Calculated properties

| compound | system | functional | remark | free-surface segregation energy from a substitutional site in bulk RuAl (negative if bound) (solute on the RuAl fracture surface) [eV] |
|---|---|---|---|---|
| Cu substituting for Ru at the coincidence interface of RuAl(110) with Ti(0001) | one solute atom per 1.26 nm², matched at 10:18 surface cells, rotated by 5.3°, Ti strained by -2.2% and -4.2% | DFT (r2SCAN) | not checked against measurements; an idealized interface, with no sites tried inside the Ti; the conductor would break within itself first | -0.53 |
| W occupying Ru sites at the coincidence-lattice interface of RuAl(110) against Si-terminated SiC(111) of the 3C polytype | areal solute density 1/1.64 nm⁻², commensurate 13:20 surface cells, θ = 16.1°, ε(SiC) = 0.8%, -1.3% | DFT (r2SCAN) | not checked against measurements; an idealized interface, with no sites tried inside the SiC; the host has moments that may be an artifact | -0.99 |